Simulation summary

RbSbF3Br (010) surface [P-1], 6.8 Å thin film by hybrid DFT (HSE06) => EA 1.69 eV
Ge3SSeTe [Cm], (010) surface, 7.9 Å film by DFT-LDA => EA 4.21 eV
ordered PbSe0.4Te0.6 (100) surface [Immm], 4.4 Å thin film by hybrid DFT (HSE06) (remark: doubtful: the cells may differ in a second way, such as a distortion that only some of them made, so their differences needn't come from the stated change) => EA 3.30 eV
Ga3Al2P5 [Imm2], (010) surface, 9.6 Å film by HSEsol => EA 4.45 eV
B1 SrS (110) surface, 6.3 Å thin film by HISS => EA 2.00 eV
CaO2 [Immm], (001) surface, 11.4 Å film by DFT (PBEsol) => EA 2.11 eV
PdKH (100) surface [Cmcm], 10.9 Å thin film by vdW-DF2 => EA 2.95 eV
wolframite-type ScNbO4 [P2/c], (110) surface, 7.3 Å film by hybrid DFT (HSE06) => EA 3.12 eV
ordered Ba0.5Sr0.5MgBi2 (100) surface [I4mm], 4.6 Å thin film by DFT (PBEsol) => EA 3.79 eV
TlRbI2 (10-10) surface [R-3m], 8.7 Å thin film by DFT (r2SCAN) => EA 2.48 eV
ordered GaP0.75Sb0.25 (010) surface [Cm], 7.9 Å thin film by vdW-DF3-opt1 => EA 4.22 eV
ZrHf2SiC4 (11-20) surface [P3m1], 8.7 Å thin film by hybrid DFT (HSE06) => EA 2.36 eV
ordered Hf0.75Ti0.25S0.75Se1.25 [Pm], freestanding sheet, 1 layer thick by r2SCAN+rVV10 => EA 5.43 eV
In5N3As2 (11-20) surface [R-3m], 5.2 Å thin film by HSE12s (remark: doubtful: this k-mesh is coarse for a metal) => EA 3.83 eV
LiCl, (110) thin film, t ≈ 12 Å, outermost Li atoms replaced with Na by DFT-LDA => EA 2.13 eV
CsTlF2 [C2/m], (001) surface, 10.8 Å film by hybrid DFT (HSE06) => EA 1.55 eV
Cs4KH5 [R-3m], (11-20) surface, 6.5 Å film by hybrid DFT (HSE06) => EA 0.81 eV
WYN3 (010) surface [Ama2], 14.5 Å thin film by DFT (PBEsol) => EA 3.37 eV
Ge2SSe [Pmc21], sheet, 1 layer by HSE06@PBE => EA 3.10 eV
Ti3MgO6, (11-20) thin film, ca. 8 Å thick, in the ordered crystal's own setting, outermost O sites occupied by N by hybrid DFT (HSE06) => EA 4.66 eV
ordered HgSe0.5Te0.5 (100) surface [Pmn2_1], 9.0 Å thin film by HSE12 => EA 4.20 eV
ordered Hf0.8Zr0.2SSe [Cm], freestanding sheet, number of layers: 2 by rVV10 => EA 5.17 eV
ZnSnCdO3 (010) surface [P2_1/m], 8.8 Å thin film by r2SCAN+D3(BJ) => EA 4.06 eV
BeHgMgS3 (11-20) surface [P3m1], 3.9 Å thin film by WC => EA 3.32 eV
Hf2ZrS4Se2 [Cm], sheet, 2 layers by MGGAC (remark: doubtful) => EA 5.21 eV
Nb2Fe2O7 (010) surface [C2/m], 4.0 Å thin film by DFT (r2SCAN) => EA 4.10 eV
ordered MgS0.2Te0.8 (100) surface [I-4m2], 9.0 Å thin film by DFT (PBEsol) (remark: doubtful: the cells may differ in a second way, such as a distortion that only some of them made, so their differences needn't come from the stated change) => EA 3.42 eV
NbGdO4 (001) surface [I4_1/a], 5.5 Å thin film by hybrid DFT (HSE06) => EA 2.42 eV
InAgMg2S4 (010) surface [Cm], 6.1 Å thin film by AM05 => EA 4.05 eV
Sn2Te5 (100) surface [C2/m], 17.5 Å thin film by TM => EA 3.80 eV
Ag2Al2SSe3 [C2], (100) surface, 5.4 Å film by TASK => EA 4.11 eV
ZnCd2BeS4 (11-20) surface [R3m], 5.8 Å thin film by vdW-DF2 => EA 4.43 eV